Calculated properties

Calculations on rhombohedral In2Sr3O4Te2 (R-3m) (at a pressure of 1.5 GPa) with rVV10 yield a density of states within about 0.4 eV of the Fermi energy of 0.277 states/eV per atom.
Calculations on Sn5Ge10Pb (P3m1) (-2% biaxial strain in the (0001) plane) with optB88-vdW yield a density of states within about 0.4 eV of the Fermi energy of 0.132 states/eV per atom.
Calculations on trigonal Bi2Ti3ScP2 (P-3m1) (P3m1 ordered phase, 2% dissimilar pairs) with AM05 (remark: doubtful: a label or description may not fit the structure that was computed) yield a density of states within about 0.4 eV of the Fermi energy of 0.609 states/eV per atom.
With PBEsol+SOC, we obtain for HfFe2B2 (I4/mmm) (+1.5% biaxial strain in the (001) plane) a density of states within about 0.4 eV of the Fermi energy of 0.652 states/eV per atom, a largest local magnetic moment (spin contribution) of 1.315 μB and a max. abs. orbital moment on a single atom of 0.033 μB.
Calculations on orthorhombic Mo5WTa6 (Immm) with r²SCAN+rVV10 yield a density of states within about 0.4 eV of the Fermi energy of 0.734 states/eV per atom.
Calculations on orthorhombic GeSi5C5Sn (Pmm2) with r²SCAN yield a density of states within about 0.4 eV of the Fermi energy of 0.115 states/eV per atom.
With PBEsol, we obtain for rhombohedral Fe17La2 (R-3m) a density of states within about 0.4 eV of the Fermi energy of 1.425 states/eV per atom, a spin polarization near EF of -5.34 % and a largest local magnetic moment (spin contribution) of 2.443 μB.
Calculations on orthorhombic Fe2NbZrP2 (Pmn21) (applied [001]–[010] shear of +1.5%) with HSE06 (remark: doubtful: the average over energy may be far from the value at the Fermi level itself, and can even change the other way) yield a density of states within about 0.4 eV of the Fermi energy of 0.381 states/eV per atom.